[r²SCAN] V6PtNi (Pm-3) (remark: doubtful): electron-phonon coupling constant λ = 0.918, electrons' mean free path at 300 K = 1.135 nm
[r²SCAN] TiNbSi4 (F222): electron-phonon coupling constant λ = 0.197, electrons' mean free path at 300 K = 20.29 nm
[r²SCAN] orthorhombic NiCoB₂ (Amm2): electron-phonon coupling constant λ = 0.356, electrons' mean free path at 300 K = 6.106 nm
[r²SCAN] monoclinic Mo₃TaZr₂ (P2/m): electron-phonon coupling constant λ = 1.048, electrons' mean free path at 300 K = 2.970 nm
[r²SCAN] monoclinic PtMg₂ (C2/c): electron-phonon coupling constant λ = 0.251, electrons' mean free path at 300 K = 17.31 nm
[r²SCAN] orthorhombic W₃TiCN₃ (Amm2): electron-phonon coupling constant λ = 0.400, electrons' mean free path at 300 K = 6.841 nm
[r²SCAN] TaMo (C2/m): electron-phonon coupling constant λ = 0.312, electrons' mean free path at 300 K = 11.67 nm
[r²SCAN] monoclinic Ni₂ScB₂ (C2/c), cell parameters taken from YNi₂B₂: electron-phonon coupling constant λ = 0.577, electrons' mean free path at 300 K = 2.842 nm
[r²SCAN] ZrTa3Zn2 (Fmm2): electron-phonon coupling constant λ = 0.963, electrons' mean free path at 300 K = 1.980 nm
[PBEsol] orthorhombic RuTi₂ (Cmcm): electron-phonon coupling constant λ = 0.506, electrons' mean free path at 300 K = 6.536 nm
[r²SCAN] cubic MgSr₂Ba (Fm3̄m) (remark: doubtful: two programs disagree under PBEsol): electron-phonon coupling constant λ = 0.224
[r²SCAN] cubic InNb₆V (Pm3̄): electron-phonon coupling constant λ = 0.551, electrons' mean free path at 300 K = 2.626 nm
[PBEsol] orthorhombic MoV (Cmm2), cell parameters taken from NbMo: electron-phonon coupling constant λ = 0.584, electrons' mean free path at 300 K = 4.859 nm
[r²SCAN] TiSi4TaC6 (P3m1), +2.4% biaxial strain in the (10-10) plane, other dimensions held (remark: doubtful): electron-phonon coupling constant λ = 0.723, electrons' mean free path at 300 K = 3.271 nm
[PBEsol] orthorhombic titanium nitride (Cmcm), cell parameters taken from MoN: electron-phonon coupling constant λ = 0.594, electrons' mean free path at 300 K = 3.146 nm
[PBEsol] trigonal WVCN (P3m1), +0.8% [112̄0] uniaxial strain (remark: doubtful): electron-phonon coupling constant λ = 0.121, electrons' mean free path at 300 K = 15.43 nm
[PBEsol] cubic Al₇Nb (Fm3̄m) (remark: doubtful: two programs disagree under PBEsol): electron-phonon coupling constant λ = 0.988
[r²SCAN] orthorhombic CdZnPtRh (Pmmm): electron-phonon coupling constant λ = 0.130, electrons' mean free path at 300 K = 30.87 nm
[r²SCAN] orthorhombic CuIr₂La₂ (Immm): electron-phonon coupling constant λ = 0.705, electrons' mean free path at 300 K = 3.991 nm
[PBEsol] L21 Cu2ZnAl (Fm-3m): electron-phonon coupling constant λ = 0.279, electrons' mean free path at 300 K = 23.39 nm
[r²SCAN] Heusler Zn₂YMg: electron-phonon coupling constant λ = 0.304, electrons' mean free path at 300 K = 12.12 nm
[r²SCAN] cubic In₂NiPd (Fm3̄m): electron-phonon coupling constant λ = 0.489, electrons' mean free path at 300 K = 10.08 nm
[PBEsol] rhombohedral AlGaNAs (R3m), applied [0001]–[112̄0] shear of +3.6%: electron-phonon coupling constant λ = 0.384, electrons' mean free path at 300 K = 7.116 nm
[r²SCAN] orthorhombic CuIrCa (Imma): electron-phonon coupling constant λ = 0.816, electrons' mean free path at 300 K = 3.249 nm